According to r2SCAN-D4//ωB97X-D3(BJ), gaseous ZnMe2(NCMe) (name: (acetonitrile)dimethylzinc) (remark: not checked against measurements; the ion is at best metastable; a dipole-bound anion wouldn't show in this basis) has an adiabatic electron affinity of 0.08 eV.
According to HSE06 on r2SCAN geometries, an In atom (neighbours O at 2.06, 2.10, 2.14, 2.24, 2.51 and 2.54 Å; nearest metal Zn at 3.13 Å; 4.77 Å from the defect) at an O vacancy (charge +1; the missing O was bonded to 2 Ga and 1 Zn; nearest metals Zn at 1.8 Å, Ga at 1.8 Å, Ga at 2.8 Å, Ga at 3.7 Å and In at 3.9 Å) in amorphous InGaZnO4 of low density (5.24 g/cm³) (remark: a learned potential made the glass; this form is never the stable one in HSE06) has a s-orbital spin population in the atom's PAW sphere of 0.003 electrons, a p contribution to the atom's net spin in its projector augmented-wave (PAW) sphere of 0.001 electrons and a n_d↑ − n_d↓ in the atom's PAW sphere of 0.001 electrons.
At the harmonic transition-state theory on optB88-vdW//rev-vdW-DF2 level, Si2H6(ads) → 2 SiH3(ads) on Mo(110) with 8.9 preadsorbed Cl atoms per nm² (1.12 nm² cell) (remark: the same calculation in rev-vdW-DF2 missed its lab check on clean surfaces' barriers; an adsorbed state may be short-lived; the layer rearranges into a higher form than its reference, and a lower one may exist; only an estimate, as no saddle converged) shows a decadic logarithm of the forward rate coefficient in s⁻¹ at 200 °C of -7.5, a decadic logarithm of the forward rate coefficient in s⁻¹ at 300 °C of -4.4 and a decadic logarithm of the forward rate coefficient in s⁻¹ at 400 °C of -2.3.
According to r2SCAN+rVV10, a free-standing (010) film of 7 cation layers cut from polar orthorhombic (Pca21) Hf0.5Zr0.5O2 (polar axis c, Hf and Zr in alternate planes, bare) (remark: not checked against measurements) has an interplanar spacing of cation planes 1 and 2, indexed from the surface with the higher vacuum energy level of 2.666 Å, an interplanar spacing of cation planes 2 and 3, indexed from the surface with the higher vacuum energy level of 2.538 Å, an interplanar spacing of cation planes 3 and 4, indexed from the surface with the higher vacuum energy level of 2.685 Å, an interplanar spacing of cation planes 4 and 5, indexed from the surface with the higher vacuum energy level of 2.340 Å, an interplanar spacing of cation planes 5 and 6, indexed from the surface with the higher vacuum energy level of 2.705 Å and an interplanar spacing of cation planes 6 and 7, indexed from the surface with the higher vacuum energy level of 2.271 Å.
According to rev-vdW-DF2 on r2SCAN+rVV10 geometries, 1T-HfS2 monolayer, free-standing, with one top-side S point vacancy and one Pt atom (remark: the same calculation in r2SCAN+rVV10 missed its lab check) has an E_bind at the most favourable binding site, free-atom reference, positive when bound of 7.20 eV, a transition-state energy for penetration relative to the free atom of -4.31 eV, an energy at the global minimum site vs. adatom on the pristine sheet of -2.59 eV and a ΔE_TS for passing through the sheet (ref. adatom on pristine sheet) of 0.30 eV.
According to r2SCAN+rVV10, the reaction SiH2Cl* → SiH* + HCl(g) (elimination from an adsorbed fragment; the group's Cl leaves with one of its own H atoms) at the two atoms of one dimer (Si-SiH2Cl and Si-H) on Si(001)-(2×1) with all other surface sites capped by H (2.36 nm² cell) (remark: not checked against measurements) has a net reaction energy to the desorbed, separated products of 2.86 eV, a reaction energy to the adsorbed products, before desorption of 2.61 eV and a ΔE_des of the gaseous product of 0.25 eV.
At the B2GP-PLYP-D3(BJ)//ωB97X-D3(BJ) level, dissociative ionization of gas-phase RuO2Br2 by electron impact to give RuOBr2⁺ + O + 2e⁻ (remark: not checked against measurements; spin-contaminated) shows a thermodynamic energy threshold E_thr at 0 K of 13.70 eV.
According to a collision-limit estimate on CCSD(T)//PBE0-D3(BJ), the gas-phase reaction Sn(NMe2)3(OH) → Sn(NMe2)3 + OH (remark: not checked against measurements) has a log10(k∞,max/s⁻¹) at 200 °C of -22.8, a log10(k∞,max/s⁻¹) at 300 °C of -15.8 and a log10(k∞,max/s⁻¹) at 400 °C of -10.9.
According to ωB97M-V//r2SCAN+rVV10 with a CCSD(T) cluster correction, the etch step (*CH2)(*O)2SiF + HCl(g) → (*O)2SiClF + *CH3 (HCl breaking the Si-C back bond; CH2 in place of one of the site's O neighbours) on α-cristobalite SiO2(101) with 4.9 single silanols per nm² (1.63 nm² cell) (remark: r2SCAN+rVV10 missed its lab check on barriers) has an activation energy E_a, referenced to the adsorbed state of 2.60 eV, a transition state energy with respect to the separated reactants of 2.17 eV and an energy barrier for the back reaction of 1.93 eV.
According to DFT-r2SCAN, a Ga atom (bonded to 4 O; to 6 O without the defect; 2.32 Å from the defect) at an O vacancy (charge 0; the missing O was bonded to 4 Ga; nearest metals Ga at 1.8 Å, Ga at 2.1 Å, Ga at 2.3 Å, Ga at 2.3 Å and Ga at 3.2 Å) in amorphous In-Ga-O with In:Ga = 1:2 (remark: not checked against measurements; a learned potential made the glass; with the core hole its sign may differ) has an initial-state Ga 1s core-level shift (CLS) from the mean Ga binding energy in the defect-free film of 0.32 eV and a ΔE_B(Ga 1s, initial state) with respect to the same site in the defect-free cell of 0.44 eV.
According to rev-vdW-DF2, surface decomposition of SiH2CH3* to SiHCH3* + H* on the Si termination of NiSi2(111) has a d(Si–H) at the transition state for the bond being cleaved of 1.58 Å, a ν_imag of the transition state (magnitude, slab frozen) of 184 cm^-1, a net charge on the adsorbate at the saddle point (Bader partitioning) of 0.07 e and a ZPE(TS) − ZPE(reactant state) of -0.05 eV.
According to rev-vdW-DF2 on r2SCAN+rVV10 geometries, one H2 molecule in amorphous Si28B6P4O75 (BPSG, 3 B : 2 P : 14 Si) (at one cell's lowest site, centred 2.75 Å from the nearest atom of the undisturbed glass, closest contact H to O 2.51 Å) (remark: not checked against measurements; the glass is a bond-switching model) has an insertion energy (from the gas phase, negative when bound) of -0.14 eV.
According to transition-state theory on r2SCAN+rVV10, the reaction SiMe2(nOct)(NMe2) → C12H28NSi* + H* (by C-H scission; SiMe2(nOct)(NMe2) = (dimethylamino)dimethyl(octyl)silane) on clean (0001) facet of Ru (1.57 nm² cell, gas at 10 Pa) (remark: this method missed its lab check on sticking probabilities; assumes that the H is carried off; crowded by its periodic images) has a log₁₀ of the net reaction rate per surface site (s⁻¹) at 150 °C, side reactions ignored of 4.2, a log₁₀ of the net reaction rate per surface site (s⁻¹) at 250 °C, side reactions ignored of 4.2, a log₁₀ of the net reaction rate per surface site (s⁻¹) at 350 °C, side reactions ignored of 4.2 and a log₁₀ of the net reaction rate per surface site (s⁻¹) at 450 °C, side reactions ignored of 4.1.
At the PBE0-D3(BJ)//ωB97X-D3(BJ) level, the gas-phase ion-pair formation e⁻ + Zr(NH2)3 → Zr(NH2)2⁺ + NH2⁻ + e⁻ (remark: not checked against measurements) shows a thermodynamic energy threshold E_thr at 0 K of 9.83 eV.
According to DFT (LDA), wurtzite-type AlN ((0001) film at +1% biaxial strain) (remark: not checked against measurements) has a cell parameter a of 3.119 Å and a unit-cell edge c of 4.913 Å.
At the B3LYP-D4/C-PCM level, the first intermediate in the aqueous cleavage of the Si-As bond of Si(OH)3-AsH2 (a cluster model of arsenic-doped silicon) by OH⁻ (3 further explicit waters, etchant at 1 mol/L, associative path; at this point: adduct) shows a r(Si–As_leaving) of 2.592 Å.
According to DFT-r2SCAN, copper in Fm-3m (under a constant hydrostatic pressure of 8 GPa, in tension along [100], other stresses relaxed, stress and strain counted from the hydrostatic state) (remark: past the first instability in r2SCAN) has a transverse strain perpendicular to the loading direction and to [010] at 40% tensile strain of -7.0 %, a transverse strain perpendicular to the loading direction and to [010] at 42.5% tensile strain of -7.1 %, a transverse strain perpendicular to the loading direction and to [010] at 45% tensile strain of -7.2 % and a transverse strain perpendicular to the loading direction and to [010] at 47.5% tensile strain of -7.4 %.
At the r2SCAN on r2SCAN+rVV10 geometries level, the reaction Hf-O + NH3 → Hf-NH2 + H-O of one molecule with one Hf-O bond in amorphous HfSiO4 (mean over 3 typical bonds) (remark: the same calculation in r2SCAN+rVV10 missed its lab check on reaction energies; a learned potential made the glass; the search is unsure in glasses with a metal; at some sites the attacked bond doesn't fully break) shows a ΔE_rxn (vs. free molecule + empty glass, negative = favourable) of 1.09 eV.
According to LAK on r2SCAN geometries, an O atom (bonded to 1 Ga and 2 Zn at 1.87 to 2.04 Å) in amorphous oxide with a metal composition of In:Ga:Zn = 1:3:2 (defect-free, quenched sample 7) (remark: such values missed their lab check; a learned potential made the glass) has an electric quadrupole coupling constant C_Q of the O-17 nucleus of 1.90 MHz.
At the r2SCAN ΔSCF level, a Bi atom occupying a Sn lattice site in rutile tin(IV) oxide (charge +1, atom: O with 2 Sn at 2.09 Å and 1 Bi at 2.10 Å, 2.1 Å from the defect) (remark: such values missed their lab check) shows an O 1s binding energy shift with respect to the pristine bulk of 0.57 eV, an O 1s BE shift due to initial-state effects, relative to the perfect lattice of 0.88 eV and a final-state relaxation contribution to the O 1s BE shift from the perfect-lattice value of -0.31 eV.
At the r2SCAN+rVV10//rev-vdW-DF2 level, MoO2Br adsorbed on the Mo/N-terminated (001) surface of β-Mo2N (remark: the same calculation in rev-vdW-DF2 missed its lab check) shows an adsorption energy ΔE_ads (exothermic negative) of -5.84 eV and a reaction energy to form it from solid molybdenum and gaseous HBr, H2O and H2 of -3.97 eV.
According to HSE06 on r2SCAN geometries, a Zn atom (bonded to 4 O; 3.75 Å from the defect) at an O vacancy holding one H (charge +1; as H on metal; the missing O was bonded to 2 In and 1 Zn; nearest metals In at 2.1 Å, In at 2.1 Å, Zn at 2.2 Å, In at 3.2 Å and Zn at 3.2 Å) in amorphous oxide with a metal composition of In:Ga:Zn = 5:1:3 (remark: such values missed their lab check; a learned potential made the glass; the sign means little, as η is near 1) has a ⁶⁷Zn quadrupolar coupling constant C_Q of 15.7 MHz.
At the PBE0-D3(BJ) level, gaseous CH3CHNH shows a magnitude of the electric dipole moment, μ of 2.07 D, a HOMO energy of -7.61 eV, a computed ε_LUMO − ε_HOMO of 7.45 eV, a zero-point vibrational energy (ZPVE) of 180.3 kJ/mol and a standard-state entropy at 298 K of 262 J/(mol K).
At the rev-vdW-DF2 level, CHCHCCCHCHC on Ir(211) (remark: this method missed its lab check) shows a formation energy relative to CH4(g) and H2(g) of 6.59 eV.